Computed values

| Formula | Symmetry | Case | Functional | Resistivity from phonons at 300 K (in the basal plane) [μΩ cm] | Resistivity from phonons at 300 K (along c) [μΩ cm] | Electron-phonon coupling constant λ | Electrons' mean free path at 300 K [nm] |
|---|---|---|---|---|---|---|---|
| ZrTiZn2Si4 | P4mm | - | DFT (r2SCAN) | 33.50 | 94.27 | 0.260 | 7.857 |
| Ru3Cu2Al5 | P4/mmm | - | DFT (r2SCAN) | 9.663 | 23.79 | 0.322 | 10.03 |
| Hf4SbC2As | P-6m2 | - | DFT (r2SCAN) | 42.67 | 215.2 | 0.863 | 2.963 |
| Hf-Sc-Cu compound HfScCu | P4/nmm, No. 129 | - | DFT (r2SCAN) | 54.46 | 92.60 | 0.737 | 2.151 |
| Ti2NbTa3N6 (titanium niobium tantalum nitride) | R3, No. 146 | using the Ti2NbMo3N6 cell parameters | DFT-PBEsol | 12.52 | 27.30 | 0.307 | 8.270 |
| Nb4AlGeC2 | P-6m2, No. 187 | - | DFT (r2SCAN) | 14.20 | 92.59 | 0.316 | 9.672 |
| Nb-W compound NbW4 | I4/mmm, No. 139 | - | DFT (r2SCAN) | 4.324 | 5.305 | 0.149 | 29.59 |
| V3C2Si | P63/mmc, No. 194 | using the Ti3C2Si cell parameters | DFT-PBEsol | 42.97 | 120.0 | 0.909 | 1.772 |